DFT results

crystal, space group, method, formation energy per atom [eV per atom]
CaHMnP, "P4/nmm, no. 129", DFT-r2SCAN, -0.91